DFT results

ordered Sc0.25In0.5Al0.25N(100) surface (I-4, No. 82) (4.8 Å slab) was studied in DFT (PBEsol), where its surface energy equals 2.05 J/m2.

Within DFT (r2SCAN), the (10-11) surface plane of Co3Al4 intermetallic (R-3m, No. 166) (6.8 Å slab) is found to have a surface energy of 2.09 J/m2.

Within DFT (r2SCAN), Cd2P3I(010) surface (C2/c, No. 15) (9.3 Å slab) is found to have a surface energy of 0.78 J/m2.

Within SOGGA, the (110) surface plane of Sc2TiZn3 intermetallic (P4/mmm, No. 123) (13.7 Å slab) (remark: doubtful: it includes the strain energy of another functional's geometry) is found to have a surface energy of 1.70 J/m2.

Within PET-MAD-S 1.6 (machine-learned potential), the (100) surface of BaRuPF (P4/nmm) (10.2 Å film) is found to have a surface energy of 1.10 J/m2.

The (100) surface plane of tricopper germanide (Cu3Ge) (I4/mmm, No. 139) (14.7 Å slab) was studied in r2SCAN+SOC (remark: doubtful: it includes the strain energy of another functional's geometry), where its surface energy equals 1.35 J/m2.

The (110) surface plane of IrRhZnGa intermetallic (F-43m, No. 216) (6.3 Å slab) was studied in HSE12 (remark: doubtful: it includes the strain energy of another functional's geometry), where its surface energy equals 2.04 J/m2.

Within DFT (LDA), the (100) surface of Ge5Si3C2 (Imm2) (7.2 Å film) is found to have a surface energy of 1.21 J/m2.

The (110) surface of VW2Si6 (I4/mmm) (9.0 Å film) was studied in DFT (r2SCAN), where its surface energy equals 2.36 J/m2.

Within PET-OMat-S (machine-learned potential), the (110) surface plane of MnCo3Ga4 intermetallic (P4/mmm, No. 123) (9.9 Å slab) is found to have a surface energy of 1.38 J/m2.

The (110) surface plane of MgZrZn2 intermetallic (Fm-3m, No. 225) (20.7 Å slab) was studied in PET-MAD-S 1.6 (machine-learned potential), where its surface energy equals 1.27 J/m2.

Within WC, the (11-20) surface plane of SrMgZn2Si2 (strontium magnesium zinc silicide) (P-3m1, No. 164) (4.2 Å slab) (remark: doubtful: it includes the strain energy of another functional's geometry) is found to have a surface energy of 0.95 J/m2.